{"formula": "NbCr₅C₆", "sg": "Pmmm", "xc": "PBEsol", "DOS within ~0.4 eV of EF [states/eV per atom]": 0.829, "spin polarisation in the vicinity of the Fermi level [%]": 29.08, "maximum local spin moment [μB]": 1.166}